1. Hf3ZrNi2Ga6 in R3m, #160: DFT (r2SCAN) ρ_calc 10.18 g cm⁻³, ⟨d_NN⟩ 2.659 angstrom, lattice parameter along the a axis 5.186 angstrom, cell parameter along the c axis 24.42 angstrom, average distance from Hf to its 16 nearest neighbors 3.034 angstrom, average distance from Zr to its 16 nearest neighbors 3.038 angstrom
2. chalcopyrite silver gallium selenide: DFT (r2SCAN) ρ_calc 5.600 g cm⁻³, ⟨d_NN⟩ 2.480 angstrom, lattice parameter along the a axis 6.011 angstrom, cell parameter along the c axis 11.02 angstrom, average distance from Ag to its 4 nearest neighbors 2.650 angstrom; vs experiment: density 5.7 g/cm³ (chalcopyrite, 298 K), a = 5.985, c = 10.9 Å (chalcopyrite, 298 K)
3. SrCd2H6 in P-31m, #162: DFT (r2SCAN) ρ_calc 4.142 g cm⁻³, ⟨d_NN⟩ 2.084 angstrom, lattice parameter along the a axis 5.313 angstrom, cell parameter along the c axis 5.223 angstrom, average distance from Cd to its 6 nearest neighbors 2.040 angstrom
4. CoSn2 (cobalt distannide) in Fm-3m, #225, (001)-plane biaxial strain: +0.5%: DFT (r2SCAN) ρ_calc 8.448 g cm⁻³, ⟨d_NN⟩ 2.665 angstrom, distance from tin to the closest atom in its first coordination shell 2.665 angstrom, longest Sn bond length in the first coordination shell 2.665 angstrom, out-of-plane strain ε_⊥ for the (001) orientation -0.360 %
5. Be2Zn2Te3Se in C2, #5: hybrid DFT (HSE06) ρ_calc 5.290 g cm⁻³, ⟨d_NN⟩ 2.391 angstrom, lattice parameter along the a axis 12.75 angstrom, cell length b 5.798 angstrom, cell parameter along the c axis 5.790 angstrom, conventional unit cell angle β 116.5 deg
6. Pd5InGe in P4/mmm, #123: DFT (r2SCAN) ρ_calc 10.60 g cm⁻³, ⟨d_NN⟩ 2.595 angstrom, lattice parameter along the a axis 4.021 angstrom, cell parameter along the c axis 6.974 angstrom, average nearest-neighbor distance at the 12-coordinate In site 2.842 angstrom
7. CsLu2F7 in Cmmm, #65: DFT (r2SCAN) ρ_calc 6.066 g cm⁻³, ⟨d_NN⟩ 2.260 angstrom, lattice parameter along the a axis 6.869 angstrom, cell length b 11.38 angstrom, cell parameter along the c axis 4.312 angstrom, average distance from Lu to its 7 nearest neighbors 2.191 angstrom
8. Be3ZnSe4 in P-43m, #215, (110)-plane biaxial strain: +1%: DFT (r2SCAN) ρ_calc 4.498 g cm⁻³, ⟨d_NN⟩ 2.282 angstrom, distance from beryllium to the closest atom in its first coordination shell 2.263 angstrom, longest Be bond length in the first coordination shell 2.279 angstrom, out-of-plane strain ε_⊥ for the (110) orientation -0.527 %
9. YHfZr2 in P4/mmm, #123: DFT (PBEsol) ρ_calc 7.909 g cm⁻³, ⟨d_NN⟩ 3.213 angstrom, lattice parameter along the a axis 4.574 angstrom, cell parameter along the c axis 4.515 angstrom, average nearest-neighbor distance at the 12-coordinate Y site 3.220 angstrom
10. CGeSi in C2/m: DFT (r2SCAN) ρ_calc 4.356 g cm⁻³, ⟨d_NN⟩ 1.846 angstrom, lattice parameter along the a axis 11.34 angstrom, cell length b 3.408 angstrom, cell parameter along the c axis 4.930 angstrom, conventional unit cell angle β 115.5 deg
11. Rb4HIBr2 in P2/m, #10: DFT (r2SCAN) ρ_calc 3.136 g cm⁻³, ⟨d_NN⟩ 3.402 angstrom, lattice parameter along the a axis 8.465 angstrom, cell length b 4.902 angstrom, cell parameter along the c axis 8.514 angstrom, conventional unit cell angle β 109.3 deg
12. ZrPd2Al in Immm, #71: DFT (r2SCAN) ρ_calc 8.288 g cm⁻³, ⟨d_NN⟩ 2.719 angstrom, average distance from Pd to its 8 nearest neighbors 2.784 angstrom
13. Zr2Pd in C2/m, #12: DFT (r2SCAN) ρ_calc 7.985 g cm⁻³, ⟨d_NN⟩ 2.900 angstrom, lattice parameter along the a axis 11.30 angstrom, cell length b 3.335 angstrom, cell parameter along the c axis 3.336 angstrom, conventional unit cell angle β 107.2 deg; vs experiment: Zr2Pd (amorphous): density 7.84 g/cm³ (melt-spun metallic glass, nominal composition)
14. Ta5TiC3 in P3m1: DFT (r2SCAN) ρ_calc 13.34 g cm⁻³, ⟨d_NN⟩ 2.179 angstrom, lattice parameter along the a axis 3.098 angstrom, cell parameter along the c axis 14.81 angstrom, average nearest-neighbor distance at the 3-coordinate Ti site 2.155 angstrom
15. ordered Ba2Zn0.25Cd0.75 in C2/m, #12: DFT (r2SCAN) ρ_calc 4.486 g cm⁻³, ⟨d_NN⟩ 3.570 angstrom, lattice parameter along the a axis 12.01 angstrom, cell length b 12.01 angstrom, cell parameter along the c axis 8.275 angstrom, conventional unit cell angle β 111.3 deg
16. Fe4ZrSi3 in P4/mmm, #123: DFT (r2SCAN) ρ_calc 7.201 g cm⁻³, ⟨d_NN⟩ 2.430 angstrom, lattice parameter along the a axis 4.001 angstrom, cell parameter along the c axis 5.747 angstrom, average nearest-neighbor distance at the 8-coordinate Zr site 2.534 angstrom
17. BaPdGaSi2 in I4mm, #107: DFT (r2SCAN) ρ_calc 5.924 g cm⁻³, ⟨d_NN⟩ 2.674 angstrom, lattice parameter along the a axis 4.438 angstrom, cell parameter along the c axis 10.52 angstrom, average nearest-neighbor distance at the 5-coordinate Ga site 2.678 angstrom
18. Ca3Si5 in P-62m, #189: DFT (r2SCAN) ρ_calc 2.422 g cm⁻³, ⟨d_NN⟩ 2.642 angstrom, lattice parameter along the a axis 6.940 angstrom, cell parameter along the c axis 4.285 angstrom, average nearest-neighbor distance at the 10-coordinate Ca site 3.152 angstrom
19. GdNi4Sn in Cmmm: DFT (PBEsol) ρ_calc 9.515 g cm⁻³, ⟨d_NN⟩ 2.514 angstrom, lattice parameter along the a axis 4.999 angstrom, cell length b 8.776 angstrom, cell parameter along the c axis 4.063 angstrom, average nearest-neighbor distance at the 18-coordinate Gd site 3.126 angstrom
20. HfTa3Rh4 in Cm, #8: DFT (PBEsol) ρ_calc 14.79 g cm⁻³, ⟨d_NN⟩ 2.624 angstrom, lattice parameter along the a axis 5.739 angstrom, cell length b 9.096 angstrom, cell parameter along the c axis 5.361 angstrom, conventional unit cell angle β 114.6 deg
21. HgBe4Se4Te in Imm2, #44: hybrid DFT (HSE06) ρ_calc 5.585 g cm⁻³, ⟨d_NN⟩ 2.312 angstrom, lattice parameter along the a axis 3.812 angstrom, cell length b 3.813 angstrom, cell parameter along the c axis 27.82 angstrom, average nearest-neighbor distance at the 4-coordinate Be site 2.300 angstrom
22. La2Co2NiPtAs4 in C222, #21: DFT (PBEsol) ρ_calc 9.021 g cm⁻³, ⟨d_NN⟩ 2.495 angstrom, lattice parameter along the a axis 5.735 angstrom, cell length b 10.64 angstrom, cell parameter along the c axis 5.728 angstrom, average distance from Ni to its 4 nearest neighbors 2.289 angstrom
23. CdHg4SSeTe3 in Cm, #8: DFT (r2SCAN) ρ_calc 7.306 g cm⁻³, ⟨d_NN⟩ 2.701 angstrom, lattice parameter along the a axis 23.36 angstrom, cell length b 4.495 angstrom, cell parameter along the c axis 6.334 angstrom, conventional unit cell angle β 105.7 deg
24. HfGeO4 (hafnium germanate) in P2_12_12, #18: DFT (r2SCAN) ρ_calc 8.162 g cm⁻³, ⟨d_NN⟩ 1.911 angstrom, lattice parameter along the a axis 4.623 angstrom, cell length b 5.025 angstrom, cell parameter along the c axis 5.519 angstrom, average nearest-neighbor distance at the 6-coordinate Hf site 2.075 angstrom